Task: estimate the r²SCAN result for B on Ga's site next to Ca on Ga's site in wurtzite GaN (P63mc) (charge 0, Cs symmetry, local vibrational mode: the 3rd highest of 9, mostly of atoms other than the defect's B).
Answer: isotope shift of the harmonic wavenumber (¹⁰B in place of ¹¹B at the defect's B) 2.5 cm-1

Task: estimate the r²SCAN result for Hᵢ-S_As in zincblende gallium arsenide (charge 0, C3v symmetry, local vibrational mode: the 2nd highest of 4, a bend or wag of H across its bond to Ga, 2-fold degenerate).
Answer: isotope shift of the harmonic wavenumber (D in place of the defect's H) -218.2 cm-1 and harmonic H/D wavenumber ratio (D in place of the defect's H) 1.407

Task: estimate the r²SCAN result for P on Si's site next to a vacancy of Si in 4H-SiC (P63mc) (4H polytype, charge -3, Cs symmetry, local vibrational mode: the 2nd highest of 3 found about its light atoms, mostly of atoms other than the defect's P, in a phonon gap) (remark: its lab check passed, but had no case like this; the defect has a further local mode, which wasn't calculated).
Answer: isotope shift of the harmonic wavenumber (¹³C in place of ¹²C at a C 1.85 Å from the defect's P) -16.6 cm-1

Task: estimate the r²SCAN result for Hᵢ-N_O in cuprous oxide (#224) (charge 0, Cs symmetry, local vibrational mode: the highest of 5, mainly a stretch of N-H) (remark: the structure may be metastable in r2SCAN).
Answer: isotope shift of the harmonic wavenumber (D in place of the defect's H) -804.0 cm-1, harmonic H/D wavenumber ratio (D in place of the defect's H) 1.369 and isotope shift of the harmonic wavenumber (¹⁵N in place of ¹⁴N at the defect's N) -6.4 cm-1

Task: estimate the r²SCAN result for Hᵢ-O_Se in 2H-tungsten diselenide (2H polytype, at the measured lattice, charge +1, C3v symmetry, local vibrational mode: the 4th highest of 4, 2-fold degenerate).
Answer: isotope shift of the harmonic wavenumber (D in place of the defect's H) -26.3 cm-1, harmonic H/D wavenumber ratio (D in place of the defect's H) 1.070 and isotope shift of the harmonic wavenumber (¹⁸O in place of ¹⁶O at the defect's O) -19.2 cm-1

Q: What does r²SCAN give for Oᵢ-B_Ge in zincblende Si₀.₅Ge₀.₅ (an ordered alloy, charge -1, Cs symmetry, local vibrational mode: the 9th highest of 11, in a phonon gap) (remark: its lab check passed, but had no case like this)?
A: The isotope shift of the harmonic wavenumber (¹⁰B in place of ¹¹B at the defect's B) is 1.5 cm-1.

Q: What does r²SCAN give for Si on Ge's site next to interstitial Li in diamond-cubic Ge (Fd-3m) (at the measured lattice, charge +1, C2v symmetry, local vibrational mode: the 5th highest of 6, shared by the defect's Si and Li)?
A: The isotope shift of the harmonic wavenumber (⁶Li in place of ⁷Li at the defect's Li) is 7.9 cm-1 and the isotope shift of the harmonic wavenumber (³⁰Si in place of ²⁸Si at the defect's Si) is -5.0 cm-1.

Task: estimate the r²SCAN result for interstitial H next to interstitial H in zinc-blende ZnS (F-43m) (charge 0, D2d symmetry, local vibrational mode: the 2nd highest of 4, mainly a rattling of the whole H2 molecule, 2-fold degenerate).
Answer: isotope shift of the harmonic wavenumber (D in place of H at both of the defect's H) -217.1 cm-1 and harmonic H/D wavenumber ratio (D in place of H at both of the defect's H) 1.396